Task: estimate the scalar-relativistic MP2 result for an isolated pair of neutral Li and B atoms (lowest electronic state found, relative to the separate atoms) (remark: not checked against measurements).
Answer: interatomic potential at 0.05 Å 3294.6 eV, interatomic potential at 0.07 Å 2136.7 eV, interatomic potential at 0.1 Å 1314.3 eV, interatomic potential at 0.125 Å 954.9 eV, interatomic potential at 0.15 Å 727.4 eV and interatomic potential at 0.2 Å 458.6 eV

Task: estimate the r2SCAN+rVV10 result for an N atom (bonded to 2 C, and to Ru of the surface) of intact adsorbed pyridine on Ru(0001) surface with a 1/4 ML p(2×2) oxygen adlayer in hcp hollow sites (at a coverage of 0.99/nm²).
Answer: d_N-C 1.35 Å, interatomic distance of the N-Ru bond (adsorbate to substrate) 2.21 Å and z coordinate relative to the highest non-hydrogen atom of the slab without adsorbate 1.1 Å

Task: estimate the DFT (PBEsol) result for wurtzite AlN with Ti on 4.17% of the cation sites and C on 4.17% of the anion sites (no applied stress, one quasirandom Al$_{46}$Ti$_{2}$C$_{2}$N$_{46}$ supercell, lowest-energy route found for polarity inversion of 48 f.u., path unconstrained) (remark: not checked against measurements).
Answer: ferroelectric switching barrier 88.1 meV per formula unit

Task: estimate the TASK on r2SCAN geometries result for heavily Se-doped ZnO (P6₃mc) at a doping level of 5.9×10²⁰ cm⁻³ (1.39% of O replaced) (neutral dopants in a periodic supercell, undoped r2SCAN lattice parameters, without SOC) (remark: the same calculation in HSE06 missed its lab check).
Answer: calculated ΔE$_{g}$ on doping (host-like band edges) 0.006 eV

Task: estimate the B2GP-PLYP-D3(BJ)//ωB97X-D3(BJ) result for gaseous GaO2 (name: gallium dioxide) (remark: not checked against measurements; a ground state's spin is unsure).
Answer: adiabatic ionisation potential (AIP) 10.50 eV

Q: What does r2SCAN+rVV10 give for pyridine adsorbed on β-Si3N4(0001) with 6.0 NH2 and 6.0 NH per nm² (undissociated, 0.67 molecules/nm²)?
A: The min. nonbonded d(N···H), N in adsorbate, H in surface is 2.45 Å.

Q: What does DFT (PBEsol) give for an isolated Cu adatom on Cu(110) biaxially stretched by 3% (remark: not checked against measurements)?
A: The activation energy for adatom hopping along the easiest direction is 0.280 eV, the activation energy for surface diffusion by hopping, second-lowest-barrier direction is 1.288 eV and the adatom–surface atom exchange barrier, E$_{ex}$ is 0.405 eV.

Q: What does B2GP-PLYP-D3(BJ)//ωB97X-D3(BJ) give for the gas-phase dissociative ionization e⁻ + ZrClBr → ZrCl + Br⁺ + 2 e⁻ (remark: not checked against measurements; a ground state's spin is unsure)?
A: The 0 K thermochemical limit for the reaction is 16.50 eV.

Q: What does optB88-vdW//rev-vdW-DF2 give for the reaction Al(CH$_{3}$)$_{2}$* + TaI$_{5}$* → Al(CH$_{3}$)$_{2}$I* + TaI$_{4}$* on the Al-terminated Al$_{3}$Ta(110) surface (remark: the same calculation in rev-vdW-DF2 missed its lab check; a lower minimum lies just before the saddle; further bonds break past the saddle; the top lies below the separated reactants or products)?
A: The transition-state energy relative to the separately adsorbed reactants is -0.12 eV.

Task: estimate the r2SCAN meta-GGA result for Sb on the Ga site in gallium(III) nitride (GaN) (uncharged).
Answer: off-center displacement of Sb 0.11 Å

Task: estimate the PBE0-D3(BJ) result for the gas-phase reaction AlH2(OSiMe3) → AlH + SiMe3(OH).
Answer: imaginary frequency of the transition state (absolute value) 1561 cm-1, transition-state Al-H bond length (bond being broken) 1.710 Å, transition-state Al-O bond length (bond being broken) 1.839 Å and interatomic distance between oxygen and hydrogen in the transition state, for the bond that forms 1.288 Å

Task: estimate the DFT (PBEsol) result for (Be, Ge)-codoped w-AlN with Be on 12.5% and Ge on 12.5% of cation sites (relaxed lattice parameters and positions (zero stress), one Al$_{36}$Be$_{6}$Ge$_{6}$N$_{48}$ SQS, no configurational averaging) (remark: not checked against measurements).
Answer: a-axis lattice parameter 3.084 Å and lattice constant c 4.952 Å

Task: estimate the ωB97M(2)//PBE0-D3(BJ) result for the gas-phase reaction Rh(OAc)3 + H2 → RhH(OAc)2 + AcOH (remark: not checked against measurements; oxidative addition wasn't searched).
Answer: single-step enthalpy barrier at 298 K from separated reactants 76.0 kJ/mol

Task: estimate the r2SCAN meta-GGA result for an O atom (bonded to 1 In and 3 Zn; 2.93 Å from the defect) (the higher in shift of 2 such) at an O vacancy holding one H (charge -1; as H on metal; the missing O was bonded to 1 In and 3 Zn; nearest metals In at 1.9 Å, Zn at 1.9 Å, Zn at 2.3 Å, Zn at 2.4 Å and Zn at 3.6 Å) in amorphous In-Zn-O with In:Zn = 1:2 (remark: not checked against measurements; a learned potential made the glass; it may ionize in a larger cell; metals trap two of the electrons, and in HSE06 such forms are almost never as stable as charge +1; without the cell's charged background, about 0.2 eV higher per unit of positive charge; with the core hole its sign may differ).
Answer: initial-state O 1s binding energy relative to the average for oxygen in the defect-free film 0.21 eV and ΔE$_{B}$(O 1s, initial state) with respect to the same site in the defect-free cell 0.16 eV

Task: estimate the r2SCAN+rVV10 result for Ru on free-standing pristine 1L h-BN under +2% biaxial strain (tensile) (at the transition state for crossing the sheet).
Answer: distance from the sheet's mid-plane 0.16 Å, QTAIM charge of Ru 0.30 e, Hirshfeld spin population of Ru, N↑ − N↓ 1.47 Bohr magnetons, total magnetisation 2 Bohr magnetons, shortest Ru–B interatomic distance 1.91 Å and shortest Ru–N interatomic distance 1.95 Å

Q: What does r2SCAN meta-GGA give for an O atom (bonded to 2 In and 2 Zn; 2.93 Å from the defect) at interstitial H (charge +1; as a hydroxyl; nearest metals Zn at 2.3 Å, In at 2.6 Å, In at 2.7 Å, In at 2.8 Å and In at 2.9 Å) in amorphous indium gallium zinc oxide with an atomic ratio of In:Ga:Zn = 5:1:3 (remark: such values missed their lab check; a learned potential made the glass)?
A: The ¹⁷O quadrupole coupling constant (C_Q) is 0.98 MHz and the quadrupolar asymmetry parameter η$_{Q}$ is 0.88.

Task: estimate the r2SCAN+rVV10 result for Y- and Ta-codoped o-HfO$_{2}$ (Pca2₁), Y at 6.25% and Ta at 6.25% of the cation sublattice ((001) epitaxial film, 0% biaxial strain, alloy modeled by one Hf$_{28}$Y$_{2}$Ta$_{2}$O$_{64}$ SQS).
Answer: mean Z* of Y 4.00 e, mean Z* of Hf 5.22 e, mean Z* of Ta 6.18 e and mean Z* of O -2.60 e

Q: What does RPBE-D3//r2SCAN+rVV10 give for AlMe2(OiPr) adsorbed on fluorinated β-Ga2O3(010), with 2.9 terminal F and 8.7 bridging F per nm² (coverage 0.73 per nm², reacted: split into AlC4H10O (on F and Ga) and CH3 (on Ga), 1 Al-C bond opened) (remark: not checked against measurements; counts from the monomer, though the vapour can be largely dimers; the surface is metastable, as it has a lower form; other products may be lower)?
A: The reactive adsorption energy from the gas (negative if exothermic) is -3.39 eV.

Q: What does r2SCAN meta-GGA give for a Ga atom (bonded to 4 O; 2.62 Å from the defect) at interstitial H (charge +1; as a hydroxyl; nearest metals Zn at 2.4 Å, Zn at 2.5 Å, Ga at 2.6 Å, In at 2.7 Å and In at 2.8 Å) in amorphous indium gallium zinc oxide with an atomic ratio of In:Ga:Zn = 4:2:3 (remark: not checked against measurements; a learned potential made the glass; without the cell's charged background, about 0.2 eV higher per unit of positive charge; with the core hole its sign may differ)?
A: The initial-state Ga 1s binding energy relative to the average for gallium in the defect-free film is -0.12 eV and the ΔE$_{B}$(Ga 1s, initial state) with respect to the same site in the defect-free cell is 0.15 eV.

Task: estimate the HSE06 hybrid DFT result for Zn on Si's site next to Zn on Si's site in diamond cubic Si (space group Fd-3m) (charge 0, spin 1, about D3d symmetry, nucleus: Si with 3 Si at 2.34 to 2.36 Å and 1 Zn at 2.38 Å, with the most spin, mean of 6 alike) (remark: the ground state is unsure; probably depends on the cell's size; the isotropic part lacks core polarization).
Answer: Fermi-contact hyperfine coupling a for silicon-29 -16.3 MHz and anisotropic ²⁹Si hyperfine constant b (A∥ = a + 2b) -8.02 MHz

Task: estimate the PBEsol on rescaled r2SCAN geometries result for a freestanding 0.69 nm (111) film of cubic aluminum (Al) (space group Fm$\bar{3}$m) (slab of 3 atomic layers, ordered Cl adlayer (7.3 atoms/nm²) on the top surface) (remark: partly reconstructed from the ideal cut).
Answer: Fermi-level DOS normalized per conductor atom 0.469 states/(eV atom)

Task: estimate the transition-state theory on ωB97M-V//r2SCAN+rVV10 result for the reaction [C4H9O3P]H* + HfCl4 → [C4H9O3P]HfCl3* + HCl at a full inhibitor layer of butylphosphonic acid (bound by BuPO3H2 + OH* → PC4H10O3* + H2O; 3.4 per nm²) on Mo native oxide, modeled as a-MoO$_{3}$ with 4.1 OH/nm² (A = 1.46 nm², P = 10 Pa) (remark: not checked against measurements; from a constrained structure, not a true saddle; one patch of a glass that a learned potential made; with estimated vibrations).
Answer: log10 of the reactive sticking probability at 250 °C 0.0

Task: estimate the r2SCAN+rVV10 result for the reaction ZnEt2 → C4H9Zn* + H* (by C-H scission, with the H going to the surface's N; ZnEt2 = diethylzinc) on bare TiN(100) (1.16 nm² cell) (remark: the product is barely a minimum).
Answer: d(H–N) of the new bond in the product 1.07 Å

Task: estimate the HSE06 + transition-state theory with a kT/h prefactor result for a regular Si-Si bond near the interface of SiO2 on relaxed Si0.25Ge0.75(001) (0.7 Å into the Si0.25Ge0.75 from interface 2, total charge 0, reaction: Si-Si + H2 → Si-H + H-Si) (remark: one path at one site in one model; a route with other bond changes is lower; not checked against measurements).
Answer: log10(k$_{forward}$ [s⁻¹]), ZPE included, at 125 °C -7.5, log10(k$_{forward}$ [s⁻¹]), ZPE included, at 400 °C 1.1, zero-point-corrected log10 of the reverse reaction rate in s⁻¹ at 125 °C -11.8 and zero-point-corrected log10 of the reverse reaction rate in s⁻¹ at 400 °C -1.5